First-principles data

Compound	System	Theory	Remark	Result
Si(111):H with one H per top Si	etch step (*Si)3SiH + MeOH(g) → (*Si)3Si(OCH3) + H2(g) (MeOH replacing H), A = 1.15 nm² per surface cell	transition-state theory on r²SCAN+rVV10	this method missed its lab check on barriers	log10 of the pseudo-first-order rate constant in s⁻¹ per free site, from the gas at 1 Torr and 25 °C -18.9; log10 of the pseudo-first-order rate constant in s⁻¹ per free site, from the gas at 1 Torr and 250 °C -10.2; log10 of the pseudo-first-order rate constant in s⁻¹ per free site, from the gas at 1 Torr and 600 °C -5.3; log10 of the surface reaction rate constant in s⁻¹ at 25 °C, from the adsorbed state -11.2; log10 of the surface reaction rate constant in s⁻¹ at 250 °C, from the adsorbed state -1.6
β-Si3N4(0001) with 6.0 NH2 and 6.0 NH per nm²	etch step (*N)2(*NH)Si(SH) + HF(g) → (*N)2(*NH)SiF + H2S(g) (HF replacing SH), 1.50 nm² cell	transition-state theory on HSE06-D3(BJ)//r²SCAN+rVV10	r2SCAN+rVV10 missed its lab check on barriers	common logarithm of the rate in s⁻¹ per empty site for crossing the barrier from the gas at 1 Torr and 25 °C -23.5; common logarithm of the rate in s⁻¹ per empty site for crossing the barrier from the gas at 1 Torr and 250 °C -12.3; common logarithm of the rate in s⁻¹ per empty site for crossing the barrier from the gas at 1 Torr and 600 °C -6.3; log10 k (k in s⁻¹, reaction from the adsorbed state, 25 °C) -20.9; log10 k (k in s⁻¹, reaction from the adsorbed state, 250 °C) -6.7; log10 k (k in s⁻¹, reaction from the adsorbed state, 600 °C) 0.8
amorphous SiO2 with 4.1 × 10¹⁴ Si-CH3 groups/cm²	etch step (*O)2Si(CH3)2 + HF(g) → (*O)SiF(CH3)2 + *OH (HF breaking the Si-O back bond), cleavage of the 1.65 Å bond of the Si initially coordinated by O at 1.64 and 1.65 Å and C at 1.84 and 1.85 Å, cell area 1.45 nm²	transition-state theory on HSE06-D3(BJ)//r²SCAN+rVV10	r2SCAN+rVV10 missed its lab check on barriers; may include the release of crowding strain; one patch of a glass that a learned potential made; one site of one small amorphous model	common logarithm of the rate in s⁻¹ per empty site for crossing the barrier from the gas at 1 Torr and 25 °C -14.9; common logarithm of the rate in s⁻¹ per empty site for crossing the barrier from the gas at 1 Torr and 250 °C -7.5; common logarithm of the rate in s⁻¹ per empty site for crossing the barrier from the gas at 1 Torr and 600 °C -3.4; log10 k (k in s⁻¹, reaction from the adsorbed state, 25 °C) -11.8; log10 k (k in s⁻¹, reaction from the adsorbed state, 250 °C) -1.8; log10 k (k in s⁻¹, reaction from the adsorbed state, 600 °C) 3.5
SrO termination of the clean tetragonal SrTiO3(001) surface	etch step CH3F(g) → CH3 (on 1 O) + F (on 2 Sr) (CH3F breaking its C-F bond), A = 1.21 nm² per surface cell	transition-state theory on RPBE//r²SCAN+rVV10	not checked against measurements	log10 of the pseudo-first-order rate constant in s⁻¹ per free site, from the gas at 1 Torr and 25 °C -29.1; log10 of the pseudo-first-order rate constant in s⁻¹ per free site, from the gas at 1 Torr and 250 °C -15.6; log10 of the pseudo-first-order rate constant in s⁻¹ per free site, from the gas at 1 Torr and 600 °C -8.2
2×1-reconstructed Ge(100) with each dimer atom terminated by one H	reaction Ge-H* + HfCl4 → Ge-Cl* + HfHCl3 (ligand's swap with surface hydrogen), lateral cell area of 1.28 nm²	transition-state theory on RPBE//r²SCAN+rVV10	not checked against measurements; the products lie above the transition state	lg(r/s⁻¹) per free surface site, gas → TS, 1 Torr, 100 °C -19.8; lg(r/s⁻¹) per free surface site, gas → TS, 1 Torr, 200 °C -15.5; lg(r/s⁻¹) per free surface site, gas → TS, 1 Torr, 300 °C -12.6; lg(r/s⁻¹) per free surface site, gas → TS, 1 Torr, 400 °C -10.6
otherwise H-covered Si0.5Ge0.5(001)-2×1, strained to the lattice of Si (−2.0%)	reaction SiHCl3(g) → SiHCl2* + Cl* (dissociative adsorption; SiHCl2 goes to the Ge atom and Cl to the Si atom) at the two atoms of one dimer (bare Si and bare Ge), 2.36 nm² cell	transition-state theory on HSE06-D3(BJ)//r²SCAN+rVV10	r2SCAN+rVV10 missed its lab check on barriers; a barrierless path may exist; one random arrangement of the alloy	lg(r/s⁻¹) per free surface site, gas → TS, 1 Torr, 400 °C 2.6; lg(r/s⁻¹) per free surface site, gas → TS, 1 Torr, 600 °C 2.3; lg(r/s⁻¹) per free surface site, gas → TS, 1 Torr, 800 °C 2.2; lg(r/s⁻¹) per free surface site, gas → TS, 1 Torr, 1000 °C 2.1; log10 of the surface reaction rate constant in s⁻¹, starting from the adsorbed state, at 400 °C 9.3; log10 of the surface reaction rate constant in s⁻¹, starting from the adsorbed state, at 600 °C 9.8
clean silicon (001) surface with a 2×1 reconstruction	reaction GeH4(g) → GeH3* + H* (dissociative adsorption; GeH3 goes to the Si atom and H to the As atom) at the two atoms of one dimer (bare Si and bare As), lateral cell area of 2.36 nm²	transition-state theory on r²SCAN+rVV10	this method missed its lab check on barriers; a lower path may exist	lg(r/s⁻¹) per free surface site, gas → TS, 1 Torr, 400 °C -2.3; lg(r/s⁻¹) per free surface site, gas → TS, 1 Torr, 600 °C -0.9; lg(r/s⁻¹) per free surface site, gas → TS, 1 Torr, 800 °C 0.0; lg(r/s⁻¹) per free surface site, gas → TS, 1 Torr, 1000 °C 0.6
H-covered GaN(0001)	reaction GaCl(g) + H* → GaHCl* (insertion in a surface bond) at a surface Ga atom, H on three top atoms in four, 1.05 nm² cell	transition-state theory on RPBE//r²SCAN+rVV10	not checked against measurements	lg(r/s⁻¹) per free surface site, gas → TS, 1 Torr, 700 °C -2.4; lg(r/s⁻¹) per free surface site, gas → TS, 1 Torr, 900 °C -1.6; lg(r/s⁻¹) per free surface site, gas → TS, 1 Torr, 1100 °C -1.0; log10 of the surface reaction rate constant in s⁻¹, starting from the adsorbed state, at 700 °C 4.3; log10 of the surface reaction rate constant in s⁻¹, starting from the adsorbed state, at 900 °C 5.8; log10 of the surface reaction rate constant in s⁻¹, starting from the adsorbed state, at 1100 °C 6.9
chlorinated α-Al2O3(0001), with 5.1 terminal Cl and 5.1 bridging OH per nm²	etch step *AlCl + *OH + HCl(g) → *AlCl-Cl + H2O(g) (HCl turning OH into H2O), A = 1.37 nm² per surface cell	transition-state theory on rev-vdW-DF2//r²SCAN+rVV10	not checked against measurements	log10 of the pseudo-first-order rate constant in s⁻¹ per free site, from the gas at 1 Torr and 25 °C -17.1; log10 of the pseudo-first-order rate constant in s⁻¹ per free site, from the gas at 1 Torr and 250 °C -8.9; log10 of the pseudo-first-order rate constant in s⁻¹ per free site, from the gas at 1 Torr and 600 °C -4.4; log10 of the surface reaction rate constant in s⁻¹ at 25 °C, from the adsorbed state -9.5
monoclinic ZrO2(001) ALD starting surface with 7.5 bridging hydroxyls (OH) per nm²	reaction O-HfCl3* + H2O → O-HfCl2(OH)* + HCl (co-reactant's ligand exchange; following O-H* + HfCl4 → O-HfCl3* + HCl; the grafted Hf is bonded to two O and one OH of the surface), lateral cell area of 1.07 nm²	transition-state theory on HSE06-D3(BJ)//r²SCAN+rVV10	r2SCAN+rVV10 missed its lab check on barriers; a higher saddle may lie on the way; a lower path may exist; other bonds change too; the barrier may be largely the molecule's release from another site; the products lie above the transition state	lg(r/s⁻¹) per free surface site, gas → TS, 1 Torr, 300 °C 1.8; lg(r/s⁻¹) per free surface site, gas → TS, 1 Torr, 400 °C 1.6; log10 of the surface reaction rate constant in s⁻¹, starting from the adsorbed state, at 100 °C -1.0; log10 of the surface reaction rate constant in s⁻¹, starting from the adsorbed state, at 200 °C 1.8; log10 of the surface reaction rate constant in s⁻¹, starting from the adsorbed state, at 300 °C 3.6; log10 of the surface reaction rate constant in s⁻¹, starting from the adsorbed state, at 400 °C 4.8
otherwise H-covered 4H-SiC(0001)	reaction SiHCl3(g) → SiCl3* + H* (dissociative adsorption) at two neighbouring top atoms (bare Si and bare Si), 0.98 nm² cell	transition-state theory on rev-vdW-DF2//r²SCAN+rVV10	r2SCAN+rVV10 missed its lab check on barriers; a barrierless path may exist; a spin crossing wasn't calculated; its electronic state is in doubt	lg(r/s⁻¹) per free surface site, gas → TS, 1 Torr, 1100 °C 3.5; lg(r/s⁻¹) per free surface site, gas → TS, 1 Torr, 1350 °C 3.4; lg(r/s⁻¹) per free surface site, gas → TS, 1 Torr, 1600 °C 3.4
clean GaAs(111)A-2×2	reaction SiH4(g) → SiH3* + H* (dissociative adsorption; SiH3 goes to the As atom and H to the Ga atom) at two bonded surface atoms (bare Ga and bare As), 1.66 nm² cell	transition-state theory on rev-vdW-DF2//r²SCAN+rVV10	r2SCAN+rVV10 missed its lab check on barriers; a higher saddle may lie on the way	lg(r/s⁻¹) per free surface site, gas → TS, 1 Torr, 400 °C -5.1; lg(r/s⁻¹) per free surface site, gas → TS, 1 Torr, 550 °C -3.8; lg(r/s⁻¹) per free surface site, gas → TS, 1 Torr, 700 °C -2.8